Relaxed structures from a DFT study of Ge on Si's site at the 90° Shockley partial in Si (Fd-3m)

They can include metastable forms and reference structures, such as a clean host or a free molecule. Learned potentials proposed many of the starting structures, and made any amorphous part.

The defect in the dipole's cell (GeSi575), relaxed in r2SCAN:
576
Lattice="18.8433 -18.9121 -0.0004 21.0148 18.9121 -0.0003 0 0 15.3992" pbc="T T T"
Si 23.082 -12.991 0.045
Si 18.671 -12.201 0.042
Si 25.255 -12.158 0.035
Si 11.93 -9.847 0.035
Si 14.169 -9.046 0.001
Si 9.705 -5.785 0.049
Si 30.718 5.798 0.048
Si 26.254 9.062 0
Si 28.494 9.861 0.034
Si 15.17 12.167 0.035
Si 21.753 12.213 0.042
Si 17.342 13.002 0.045
Si 21.006 -16.151 0.106
Si 16.554 -15.347 0.097
Si 16.456 -12.988 0.051
Si 7.474 -6.652 0.054
Si 9.695 -3.369 0.069
Si 31.782 -2.892 0.125
Si 5.066 -2.746 0.112
Si 35.358 2.759 0.111
Si 8.647 2.898 0.128
Si 30.729 3.382 0.069
Si 4.339 3.569 0.104
Si 32.949 6.666 0.054
Si 23.968 13.001 0.051
Si 17.242 15.355 0.103
Si 23.869 15.36 0.097
Si 19.418 16.163 0.106
Si 37.944 -0.392 0.199
Si 2.48 0.404 0.199
Si 4.737 -0.391 0.265
Si 35.686 0.403 0.264
Si 31.346 -0.613 0.525
Si 9.089 0.619 0.534
Si 29.078 -0.636 1.389
Si 11.36 0.629 1.422
Si 15.744 -0.395 1.687
Si 22.409 -0.384 1.745
Si 18.006 0.396 1.748
Si 24.669 0.408 1.683
Si 26.371 -5.923 1.839
Si 26.433 -3.585 1.798
Si 13.149 -3.472 1.823
Si 19.9 -3.54 1.822
Si 28.651 -2.908 1.776
Si 15.449 -2.74 1.816
Si 22.136 -2.734 1.81
Si 18.286 2.745 1.811
Si 24.975 2.753 1.817
Si 11.776 2.91 1.782
Si 27.275 3.494 1.82
Si 13.991 3.596 1.799
Si 20.522 3.551 1.823
Si 14.054 5.934 1.839
Si 15.294 -9.837 1.93
Si 21.947 -9.843 1.916
Si 28.521 -9.798 1.862
Si 17.526 -9.053 1.917
Si 24.143 -9.037 1.904
Si 30.739 -6.789 1.857
Si 17.559 -6.69 1.874
Si 24.165 -6.693 1.862
Si 13.085 -5.852 1.879
Si 19.792 -5.899 1.864
Si 20.631 5.911 1.864
Si 27.337 5.873 1.876
Si 16.259 6.703 1.862
Si 22.864 6.703 1.874
Si 9.686 6.798 1.858
Si 16.282 9.047 1.905
Si 22.898 9.066 1.917
Si 11.905 9.807 1.862
Si 18.477 9.855 1.916
Si 25.129 9.85 1.93
Si 17.694 -16.141 2.029
Si 19.891 -15.348 2.023
Si 13.091 -13.015 1.985
Si 19.786 -12.992 1.973
Si 15.318 -12.208 1.97
Si 21.983 -12.197 1.963
Si 10.815 -9.022 1.961
Si 10.827 -6.617 1.962
Si 32.918 -5.983 1.966
Si 6.317 -5.884 1.985
Si 32.859 -3.652 2.04
Si 6.244 -3.512 2.024
Si 34.987 -2.758 2.039
Si 8.465 -2.647 2.031
Si 31.958 2.66 2.03
Si 5.437 2.769 2.039
Si 34.179 3.524 2.023
Si 7.566 3.661 2.041
Si 7.507 5.993 1.967
Si 29.597 6.634 1.961
Si 29.61 9.038 1.96
Si 18.441 12.209 1.963
Si 25.105 12.221 1.97
Si 20.638 13.004 1.973
Si 20.533 15.36 2.023
Si 22.73 16.154 2.03
Si 1.409 -0.398 2.117
Si 39.015 0.411 2.117
Si 34.618 -0.411 2.214
Si 5.804 0.423 2.213
Si 8.085 -0.31 2.393
Si 32.336 0.321 2.392
Si 12.374 -0.304 3.417
Ge 28.041 0.321 3.408
Si 25.714 -0.407 3.589
Si 14.668 0.406 3.587
Si 29.652 -3.747 3.732
Si 16.552 -3.537 3.747
Si 23.197 -3.535 3.739
Si 18.814 -2.75 3.743
Si 25.418 -2.748 3.716
Si 12.024 -2.645 3.74
Si 19.082 -0.398 3.68
Si 21.338 0.41 3.68
Si 14.998 2.749 3.716
Si 28.403 2.698 3.742
Si 21.609 2.761 3.744
Si 17.221 3.539 3.74
Si 23.871 3.551 3.747
Si 10.773 3.758 3.733
Si 18.638 -9.841 3.847
Si 25.226 -9.824 3.834
Si 20.852 -9.049 3.836
Si 27.423 -9.049 3.789
Si 14.199 -6.664 3.808
Si 20.883 -6.691 3.793
Si 27.426 -6.729 3.769
Si 29.645 -6.052 3.77
Si 16.453 -5.9 3.794
Si 23.097 -5.89 3.782
Si 17.325 5.896 3.782
Si 23.971 5.914 3.794
Si 10.78 6.063 3.771
Si 12.999 6.739 3.769
Si 19.539 6.7 3.793
Si 26.226 6.68 3.808
Si 13.002 9.059 3.789
Si 19.571 9.059 3.836
Si 15.199 9.834 3.835
Si 21.786 9.853 3.847
Si 16.554 -15.347 3.946
Si 16.455 -12.988 3.901
Si 23.082 -12.991 3.895
Si 18.67 -12.201 3.892
Si 25.255 -12.158 3.885
Si 11.931 -9.844 3.885
Si 14.17 -9.045 3.851
Si 7.474 -6.652 3.904
Si 9.705 -5.785 3.899
Si 9.695 -3.369 3.919
Si 30.734 3.393 3.919
Si 30.722 5.806 3.898
Si 32.952 6.671 3.904
Si 26.255 9.061 3.851
Si 28.494 9.861 3.885
Si 15.17 12.168 3.886
Si 21.753 12.213 3.891
Si 17.342 13.002 3.895
Si 23.968 13.001 3.901
Si 23.869 15.36 3.946
Si 21.006 -16.151 3.956
Si 31.779 -2.889 3.977
Si 5.066 -2.746 3.962
Si 37.945 -0.392 4.048
Si 2.48 0.404 4.049
Si 35.358 2.759 3.961
Si 8.647 2.898 3.978
Si 4.339 3.569 3.954
Si 17.242 15.355 3.953
Si 19.418 16.163 3.956
Si 4.737 -0.391 4.114
Si 35.687 0.403 4.113
Si 31.34 -0.612 4.388
Si 9.089 0.619 4.384
Si 29.081 -0.628 5.294
Si 11.36 0.629 5.272
Si 15.744 -0.395 5.537
Si 24.67 0.408 5.543
Si 26.433 -3.586 5.65
Si 28.65 -2.905 5.635
Si 22.409 -0.385 5.601
Si 18.006 0.396 5.598
Si 11.776 2.91 5.632
Si 13.991 3.596 5.649
Si 28.52 -9.798 5.712
Si 30.739 -6.789 5.707
Si 17.559 -6.69 5.724
Si 24.165 -6.693 5.712
Si 13.085 -5.852 5.729
Si 19.792 -5.9 5.714
Si 26.371 -5.924 5.689
Si 13.149 -3.472 5.672
Si 19.9 -3.54 5.673
Si 15.449 -2.74 5.666
Si 22.136 -2.735 5.662
Si 18.286 2.745 5.661
Si 24.974 2.754 5.665
Si 27.274 3.493 5.678
Si 20.522 3.551 5.673
Si 14.054 5.934 5.689
Si 20.631 5.911 5.713
Si 27.338 5.872 5.732
Si 16.259 6.703 5.712
Si 22.864 6.703 5.724
Si 9.686 6.798 5.707
Si 11.904 9.807 5.712
Si 13.092 -13.014 5.834
Si 19.786 -12.992 5.823
Si 15.319 -12.207 5.82
Si 21.983 -12.198 5.813
Si 15.294 -9.836 5.781
Si 21.947 -9.843 5.766
Si 17.526 -9.053 5.767
Si 10.815 -9.022 5.811
Si 24.143 -9.037 5.755
Si 10.827 -6.617 5.812
Si 32.917 -5.983 5.816
Si 6.318 -5.884 5.835
Si 7.507 5.992 5.816
Si 29.597 6.634 5.812
Si 16.282 9.047 5.755
Si 29.61 9.038 5.811
Si 22.898 9.066 5.767
Si 18.477 9.855 5.766
Si 25.129 9.851 5.781
Si 18.441 12.209 5.813
Si 25.106 12.221 5.82
Si 20.638 13.004 5.823
Si 17.694 -16.141 5.879
Si 19.891 -15.348 5.873
Si 32.858 -3.651 5.89
Si 6.244 -3.512 5.873
Si 34.987 -2.757 5.888
Si 8.465 -2.647 5.881
Si 31.96 2.661 5.881
Si 5.437 2.769 5.889
Si 34.181 3.526 5.873
Si 7.566 3.661 5.89
Si 20.533 15.36 5.873
Si 22.73 16.154 5.879
Si 1.409 -0.398 5.967
Si 39.015 0.411 5.966
Si 34.623 -0.41 6.064
Si 5.804 0.423 6.063
Si 8.085 -0.31 6.243
Si 32.344 0.323 6.243
Si 12.374 -0.304 7.267
Si 28.052 0.314 7.271
Si 25.756 -0.395 7.437
Si 14.668 0.406 7.437
Si 19.081 -0.399 7.531
Si 21.335 0.41 7.532
Si 27.422 -9.05 7.639
Si 20.885 -6.689 7.643
Si 27.425 -6.73 7.619
Si 29.646 -6.056 7.622
Si 16.453 -5.901 7.644
Si 23.1 -5.885 7.632
Si 29.652 -3.753 7.584
Si 16.552 -3.538 7.597
Si 23.203 -3.529 7.59
Si 18.813 -2.75 7.594
Si 25.426 -2.739 7.566
Si 12.024 -2.645 7.589
Si 14.998 2.749 7.565
Si 28.4 2.657 7.59
Si 21.609 2.761 7.594
Si 17.22 3.539 7.589
Si 23.871 3.55 7.597
Si 10.773 3.758 7.583
Si 17.325 5.896 7.632
Si 23.971 5.914 7.644
Si 10.78 6.063 7.62
Si 12.999 6.739 7.619
Si 19.539 6.7 7.643
Si 13.002 9.059 7.639
Si 23.082 -12.991 7.745
Si 18.671 -12.2 7.742
Si 25.255 -12.158 7.735
Si 11.93 -9.846 7.735
Si 18.639 -9.84 7.697
Si 25.226 -9.824 7.684
Si 14.169 -9.046 7.701
Si 20.853 -9.047 7.686
Si 14.198 -6.666 7.658
Si 9.705 -5.785 7.749
Si 30.719 5.799 7.748
Si 26.224 6.682 7.66
Si 19.571 9.059 7.686
Si 26.254 9.062 7.702
Si 15.199 9.834 7.684
Si 21.786 9.853 7.697
Si 28.494 9.861 7.735
Si 15.17 12.168 7.735
Si 21.753 12.213 7.741
Si 17.342 13.002 7.744
Si 21.006 -16.151 7.806
Si 16.555 -15.347 7.796
Si 16.456 -12.987 7.751
Si 7.474 -6.652 7.754
Si 9.695 -3.369 7.769
Si 31.777 -2.887 7.827
Si 5.066 -2.746 7.812
Si 35.359 2.759 7.811
Si 8.647 2.898 7.828
Si 30.729 3.383 7.769
Si 4.339 3.569 7.803
Si 32.95 6.667 7.754
Si 23.968 13.001 7.751
Si 17.242 15.355 7.803
Si 23.869 15.36 7.796
Si 19.418 16.163 7.806
Si 37.946 -0.392 7.899
Si 2.48 0.404 7.898
Si 4.737 -0.391 7.964
Si 35.689 0.404 7.964
Si 31.335 -0.608 8.232
Si 9.089 0.619 8.233
Si 29.065 -0.618 9.124
Si 11.359 0.628 9.121
Si 15.743 -0.395 9.387
Si 22.416 -0.384 9.448
Si 18.005 0.396 9.449
Si 24.679 0.407 9.386
Si 26.371 -5.924 9.539
Si 26.434 -3.585 9.499
Si 13.148 -3.472 9.522
Si 19.901 -3.54 9.522
Si 28.649 -2.9 9.481
Si 15.449 -2.741 9.516
Si 22.137 -2.734 9.511
Si 18.286 2.745 9.511
Si 24.974 2.752 9.515
Si 11.776 2.91 9.481
Si 27.275 3.485 9.522
Si 13.991 3.595 9.498
Si 20.522 3.551 9.523
Si 14.054 5.933 9.539
Si 15.294 -9.837 9.63
Si 21.947 -9.843 9.616
Si 28.521 -9.798 9.561
Si 17.526 -9.053 9.617
Si 24.143 -9.037 9.604
Si 30.74 -6.79 9.558
Si 17.56 -6.69 9.573
Si 24.165 -6.693 9.562
Si 13.085 -5.853 9.579
Si 19.793 -5.899 9.564
Si 20.631 5.911 9.563
Si 27.338 5.866 9.579
Si 16.259 6.703 9.562
Si 22.864 6.702 9.574
Si 9.686 6.798 9.557
Si 16.282 9.047 9.604
Si 22.898 9.066 9.617
Si 11.905 9.806 9.562
Si 18.477 9.854 9.616
Si 25.129 9.851 9.631
Si 17.694 -16.141 9.729
Si 19.891 -15.348 9.723
Si 13.091 -13.015 9.684
Si 19.786 -12.992 9.673
Si 15.318 -12.207 9.67
Si 21.984 -12.197 9.663
Si 10.814 -9.023 9.661
Si 10.827 -6.618 9.661
Si 32.918 -5.982 9.665
Si 6.317 -5.884 9.684
Si 32.858 -3.65 9.739
Si 6.244 -3.512 9.723
Si 34.987 -2.758 9.738
Si 8.465 -2.647 9.731
Si 31.959 2.659 9.73
Si 5.437 2.769 9.739
Si 34.18 3.525 9.722
Si 7.566 3.661 9.74
Si 7.507 5.992 9.666
Si 29.597 6.631 9.661
Si 29.61 9.036 9.66
Si 18.441 12.209 9.663
Si 25.105 12.222 9.67
Si 20.638 13.004 9.672
Si 20.533 15.36 9.722
Si 22.73 16.154 9.729
Si 1.41 -0.398 9.817
Si 39.017 0.412 9.817
Si 34.621 -0.411 9.912
Si 5.804 0.423 9.913
Si 8.085 -0.31 10.093
Si 32.34 0.321 10.091
Si 12.373 -0.304 11.117
Si 28.049 0.315 11.115
Si 25.755 -0.394 11.287
Si 14.667 0.406 11.287
Si 29.652 -3.748 11.432
Si 16.552 -3.538 11.446
Si 23.204 -3.528 11.439
Si 18.814 -2.75 11.443
Si 25.426 -2.738 11.415
Si 12.024 -2.645 11.439
Si 19.083 -0.398 11.379
Si 21.339 0.41 11.379
Si 14.998 2.749 11.415
Si 28.399 2.657 11.439
Si 21.61 2.761 11.443
Si 17.22 3.54 11.439
Si 23.872 3.55 11.447
Si 10.773 3.757 11.432
Si 18.639 -9.84 11.547
Si 25.226 -9.824 11.534
Si 20.853 -9.047 11.536
Si 27.423 -9.049 11.488
Si 14.198 -6.666 11.508
Si 20.885 -6.689 11.493
Si 27.426 -6.729 11.468
Si 29.645 -6.053 11.47
Si 16.453 -5.901 11.493
Si 23.1 -5.885 11.482
Si 17.324 5.896 11.482
Si 23.971 5.913 11.493
Si 10.78 6.062 11.47
Si 12.999 6.738 11.468
Si 19.539 6.701 11.493
Si 26.225 6.679 11.508
Si 13.003 9.057 11.488
Si 19.571 9.059 11.536
Si 15.199 9.833 11.534
Si 21.785 9.853 11.547
Si 16.555 -15.347 11.646
Si 16.456 -12.987 11.601
Si 23.083 -12.991 11.594
Si 18.671 -12.2 11.591
Si 25.255 -12.158 11.585
Si 11.93 -9.847 11.584
Si 14.169 -9.046 11.551
Si 7.474 -6.653 11.604
Si 9.705 -5.786 11.598
Si 9.695 -3.37 11.619
Si 30.729 3.382 11.618
Si 30.718 5.798 11.598
Si 32.949 6.666 11.603
Si 26.255 9.06 11.551
Si 28.494 9.86 11.584
Si 15.17 12.167 11.584
Si 21.753 12.213 11.591
Si 17.342 13.002 11.594
Si 23.968 13.001 11.6
Si 23.869 15.361 11.646
Si 21.006 -16.151 11.656
Si 31.778 -2.887 11.677
Si 5.066 -2.746 11.661
Si 37.946 -0.392 11.747
Si 2.48 0.404 11.749
Si 35.359 2.759 11.661
Si 8.647 2.897 11.678
Si 4.339 3.569 11.653
Si 17.243 15.355 11.652
Si 19.419 16.163 11.655
Si 4.737 -0.391 11.814
Si 35.689 0.403 11.812
Si 31.336 -0.609 12.081
Si 9.089 0.619 12.083
Si 29.064 -0.617 12.967
Si 11.359 0.628 12.972
Si 15.743 -0.395 13.236
Si 24.679 0.406 13.237
Si 26.434 -3.585 13.348
Si 28.649 -2.9 13.331
Si 22.415 -0.384 13.298
Si 18.005 0.396 13.297
Si 11.776 2.91 13.331
Si 13.991 3.595 13.348
Si 28.521 -9.798 13.411
Si 30.74 -6.791 13.405
Si 17.56 -6.69 13.423
Si 24.165 -6.692 13.412
Si 13.085 -5.853 13.428
Si 19.793 -5.899 13.413
Si 26.371 -5.924 13.389
Si 13.148 -3.472 13.372
Si 19.901 -3.54 13.372
Si 15.449 -2.741 13.365
Si 22.137 -2.734 13.36
Si 18.286 2.745 13.36
Si 24.975 2.752 13.366
Si 27.275 3.485 13.373
Si 20.522 3.551 13.372
Si 14.054 5.934 13.389
Si 20.631 5.911 13.413
Si 27.338 5.866 13.428
Si 16.259 6.703 13.412
Si 22.864 6.702 13.423
Si 9.686 6.798 13.407
Si 11.905 9.805 13.411
Si 13.091 -13.015 13.534
Si 19.786 -12.992 13.522
Si 15.318 -12.208 13.52
Si 21.983 -12.197 13.513
Si 15.294 -9.837 13.48
Si 21.947 -9.843 13.466
Si 17.526 -9.053 13.467
Si 10.814 -9.023 13.51
Si 24.143 -9.036 13.454
Si 10.827 -6.618 13.511
Si 32.918 -5.984 13.514
Si 6.317 -5.884 13.534
Si 7.507 5.992 13.516
Si 29.597 6.631 13.511
Si 16.282 9.047 13.454
Si 29.61 9.036 13.51
Si 22.898 9.066 13.467
Si 18.477 9.855 13.466
Si 25.129 9.851 13.479
Si 18.441 12.209 13.513
Si 25.105 12.222 13.519
Si 20.638 13.005 13.522
Si 17.694 -16.141 13.579
Si 19.891 -15.348 13.572
Si 32.861 -3.653 13.587
Si 6.244 -3.512 13.573
Si 34.988 -2.759 13.587
Si 8.465 -2.647 13.58
Si 31.959 2.66 13.58
Si 5.438 2.769 13.589
Si 34.18 3.525 13.572
Si 7.566 3.661 13.59
Si 20.533 15.36 13.572
Si 22.73 16.154 13.579
Si 1.409 -0.398 13.667
Si 39.015 0.411 13.667
Si 34.623 -0.411 13.76
Si 5.804 0.423 13.763
Si 8.085 -0.31 13.943
Si 32.344 0.322 13.937
Si 12.374 -0.304 14.966
Si 28.048 0.316 14.958
Si 25.753 -0.396 15.138
Si 14.668 0.406 15.136
Si 19.08 -0.398 15.228
Si 21.334 0.41 15.226
Si 27.423 -9.049 15.338
Si 20.885 -6.689 15.343
Si 27.426 -6.729 15.318
Si 29.647 -6.057 15.317
Si 16.452 -5.901 15.343
Si 23.1 -5.885 15.332
Si 29.655 -3.753 15.277
Si 16.552 -3.538 15.296
Si 23.203 -3.529 15.289
Si 18.813 -2.75 15.292
Si 25.425 -2.739 15.264
Si 12.024 -2.645 15.289
Si 14.998 2.749 15.265
Si 28.4 2.657 15.29
Si 21.609 2.761 15.293
Si 17.22 3.539 15.289
Si 23.872 3.55 15.297
Si 10.773 3.758 15.282
Si 17.325 5.896 15.332
Si 23.971 5.913 15.343
Si 10.78 6.063 15.32
Si 12.999 6.739 15.319
Si 19.539 6.7 15.343
Si 13.002 9.059 15.339
Si 18.638 -9.841 15.397
Si 25.226 -9.824 15.384
Si 20.853 -9.047 15.385
Si 14.198 -6.666 15.358
Si 26.224 6.683 15.355
Si 19.571 9.059 15.386
Si 15.199 9.834 15.384
Si 21.785 9.853 15.397
